Relaxed structures from a DFT study of these cases:
- a C dangling bond (backed by three Si) with added H near the interface of SiO2 on the polar faces of 4H-SiC (model 4)
- a C dangling bond (backed by three Si) near the interface of SiO2 on the polar faces of 4H-SiC (model 4)

They can include metastable forms and reference structures, such as a clean host or a free molecule. Learned potentials proposed many of the starting structures, and made any amorphous part.

A periodic cell (C92H7O62Si118, charge +1), relaxed in HSE06:
279
Lattice="11.0972 0 0 -0.4268 11.089 0 -0.2095 -0.4619 25.8273" pbc="T T T"
C 10.205 9.222 0.558
C 1.64 0.402 0.72
C 9.728 1.124 0.725
C 6.709 1.922 0.69
C 0.742 3.323 0.745
C 8.882 4.126 0.65
C 7.167 9.964 0.665
C 3.767 2.574 0.836
C 5.922 4.707 0.797
C -0.065 6.282 0.757
C 8.036 7.032 0.793
C 5.061 7.742 0.823
C 2.183 8.581 0.751
C 4.177 10.671 0.75
C 2.912 5.531 1.099
Si 6.316 0.153 1.259
Si 8.447 2.375 1.304
Si 1.619 6.845 1.293
Si 9.753 7.534 1.313
Si 0.791 9.76 1.312
Si 8.908 10.46 1.262
Si 3.344 0.834 1.388
Si 0.333 1.596 1.363
Si 2.444 3.746 1.388
Si 10.578 4.57 1.358
Si 7.631 5.306 1.383
Si 4.696 6.019 1.371
Si 6.77 8.247 1.384
Si 5.447 3.051 1.523
Si 3.839 8.981 1.521
C 6.352 0.128 3.194
C 0.359 1.593 3.244
C 8.471 2.349 3.214
C 10.597 4.557 3.244
C 1.668 6.781 3.227
C 9.763 7.524 3.217
C 0.795 9.724 3.213
C 8.91 10.459 3.183
C 3.354 0.844 3.271
C 2.491 3.809 3.288
C 7.624 5.293 3.266
C 4.653 6.014 3.282
C 6.775 8.258 3.264
C 3.812 8.988 3.349
C 5.479 3.056 3.353
Si 9.745 1.099 3.849
Si 1.641 0.36 3.876
Si 6.785 1.828 3.892
Si 3.772 2.559 3.925
Si 0.764 3.316 3.883
Si 8.898 4.057 3.883
Si 5.936 4.785 3.92
Si 2.935 5.537 3.888
Si -0.07 6.284 3.853
Si 8.059 7.025 3.879
Si 5.09 7.756 3.921
Si 2.082 8.514 3.886
Si 10.182 9.24 3.855
Si 7.204 9.987 3.853
Si 4.234 10.729 3.901
C 9.751 1.1 5.742
C -0.054 6.283 5.738
C 10.184 9.241 5.74
C 7.202 9.983 5.746
C 1.646 0.362 5.755
C 6.782 1.834 5.774
C 3.777 2.574 5.788
C 0.787 3.318 5.757
C 8.906 4.053 5.763
C 5.926 4.798 5.786
C 2.932 5.541 5.757
C 8.056 7.018 5.759
C 5.076 7.75 5.785
C 2.072 8.496 5.76
C 4.226 10.721 5.775
Si 8.056 0.606 6.41
Si 5.075 1.346 6.42
Si 2.066 2.09 6.401
Si 10.179 2.818 6.403
Si 7.207 3.558 6.416
Si 4.213 4.304 6.398
Si 1.22 5.044 6.381
Si 9.332 5.78 6.388
Si 6.351 6.521 6.414
Si 3.36 7.264 6.398
Si 0.363 8.008 6.388
Si 8.478 8.748 6.387
Si 5.504 9.487 6.41
Si 2.51 10.228 6.394
Si 10.606 10.964 6.387
C -0.059 -0.118 8.273
C 8.054 0.607 8.301
C 5.075 1.343 8.305
C 2.072 2.1 8.277
C 10.184 2.818 8.299
C 7.209 3.561 8.305
C 4.218 4.298 8.268
C 1.222 5.043 8.258
C 9.331 5.778 8.272
C 6.338 6.52 8.29
C 3.36 7.262 8.276
C 0.365 8.007 8.274
C 8.475 8.746 8.274
C 5.501 9.483 8.303
C 2.511 10.226 8.278
Si 1.655 0.377 8.892
Si 9.754 1.092 8.942
Si 6.78 1.838 8.945
Si 3.787 2.578 8.899
Si 0.793 3.331 8.919
Si 8.918 4.058 8.936
Si 5.918 4.789 8.914
Si 2.935 5.525 8.881
Si -0.056 6.268 8.886
Si 8.044 7.014 8.892
Si 5.062 7.76 8.923
Si 2.082 8.498 8.895
Si 10.18 9.25 8.895
Si 7.21 9.976 8.94
Si 4.215 10.706 8.941
C 2.939 5.509 10.741
C 1.663 0.39 10.756
C 9.748 1.088 10.842
C 6.781 1.84 10.835
C 3.793 2.572 10.762
C 0.793 3.339 10.808
C 8.924 4.062 10.835
C 5.911 4.782 10.791
C -0.051 6.266 10.752
C 8.037 7.01 10.755
C 5.058 7.761 10.811
C 2.083 8.493 10.765
C 10.185 9.255 10.767
C 7.21 9.977 10.837
C 4.213 10.7 10.841
Si 1.668 6.746 11.348
Si 9.762 7.51 11.322
Si 3.368 0.877 11.431
Si 0.368 1.604 11.408
Si 5.471 3.055 11.443
Si 2.525 3.784 11.412
Si 7.614 5.285 11.414
Si 4.626 6.023 11.394
Si 6.777 8.248 11.431
Si 0.811 9.753 11.354
Si 6.353 0.116 11.48
Si 8.486 2.342 11.49
Si 10.629 4.581 11.495
Si 3.761 8.972 11.483
Si 8.915 10.442 11.521
C 9.756 7.507 13.135
C 1.705 6.69 13.184
C 0.854 9.802 13.191
C 3.407 1.035 13.344
C 0.354 1.609 13.261
C 2.644 3.658 13.31
C 7.575 5.27 13.293
C 4.604 6.025 13.26
C 6.785 8.238 13.319
C 6.352 0.118 13.375
C 8.469 2.355 13.407
C 5.309 3.006 13.355
C 10.659 4.607 13.491
C 3.737 8.971 13.451
C 8.924 10.408 13.54
C 3.782 2.572 13.768
Si 8.108 7.008 13.82
Si 1.673 0.421 13.861
Si 5.818 4.769 13.886
Si 2.937 5.455 13.87
Si 0.009 6.478 13.922
Si 5.093 7.702 13.926
Si 1.905 8.422 13.915
Si 10.358 9.101 13.93
Si 9.785 1.104 13.996
Si 6.734 1.858 14.002
Si 0.867 3.28 13.955
Si 8.873 4.111 14.016
Si 4.19 10.754 13.966
Si 7.136 9.933 14.062
H 3.764 2.585 14.86
C 0.39 8.009 15.133
O 8.457 6.966 15.428
O 1.5 0.445 15.505
O 5.651 4.889 15.512
O 2.799 5.435 15.501
O 5.369 7.49 15.538
O 10.061 1.206 15.624
O 6.923 1.914 15.629
O 0.887 3.014 15.595
O 8.62 4.346 15.638
O 4.24 10.671 15.606
O 6.745 9.851 15.684
Si 0.473 1.535 16.164
H 0.394 8.061 16.215
Si 8.464 5.735 16.489
Si 5.607 6.193 16.494
Si 5.431 10.206 16.61
Si 2.89 5.485 17.11
Si 6.715 1.838 17.226
O 7.044 6.012 17.276
O 9.78 5.719 17.419
O 4.3 6.252 17.456
O 6.245 0.347 17.568
O 5.51 2.848 17.564
O 1.44 6.081 17.551
O 0.57 1.456 17.752
O 4.832 9.202 17.756
O 3.192 4.098 17.886
O 8.002 2.024 18.204
Si -0.027 6.19 18.252
Si 4.466 3.426 18.639
O -0.364 7.745 18.578
O 10.517 10.376 19.119
Si 0.24 0.871 19.214
Si 4.562 9.612 19.314
O 3.928 -0.27 19.511
O 3.753 2.287 19.489
O 0.053 5.24 19.586
Si -0.017 8.944 19.603
O 5.397 4.312 19.653
O 1.584 8.966 19.738
O 10.104 1.756 19.798
Si 8.489 1.964 19.762
O 5.95 9.971 20.003
O 1.581 0.948 20.121
Si 3.198 0.984 20.207
O 4.022 8.347 20.181
O 2.263 6.434 20.294
O 7.92 3.374 20.374
Si 2.529 8.003 20.624
O 7.926 0.765 20.715
Si 6.444 3.902 20.83
Si 1.067 5.454 20.81
O 8.252 9.294 20.939
O 10.575 8.513 21.083
Si 7.051 10.348 21.073
O 1.743 4.162 21.53
O 5.802 2.633 21.594
O 8.58 6.773 21.732
O 3.627 1.137 21.778
O 6.558 5.157 21.844
Si 9.156 8.283 21.79
O 0.372 6.216 22.06
O 2.144 8.231 22.202
Si 4.57 2.212 22.517
O 6.541 10.074 22.598
Si 7.487 6.12 22.733
O 3.806 3.568 22.968
Si 2.453 4.411 22.985
Si 1.378 7.061 23.033
O 2.586 5.995 23.359
O 6.631 7.383 23.377
O 9.189 8.589 23.399
Si 6.246 8.951 23.726
O 5.209 1.586 23.885
O 8.225 5.186 23.888
O 4.641 9.041 23.972
O 0.995 1.466 24.131
O 7.689 2.552 24.07
O 10.166 3.337 24.115
O -0.04 10.101 24.094
O 2.962 -0.329 24.162
O 0.335 7.511 24.194
O 1.586 3.95 24.263
Si 10.364 8.71 24.51
Si 8.668 3.757 24.576
Si 1.466 0.03 24.687
Si 0.496 2.879 24.725
Si 6.29 2.288 24.857
Si 3.464 9.641 24.881
O 7.033 9.46 25.056
O 5.769 3.848 25.233
O 2.452 8.349 25.221
H 9.532 0.673 25.454
H -0.282 5.814 25.49
H 7.789 6.561 25.53
H 3.616 2.124 25.571
H 4.799 7.29 25.558
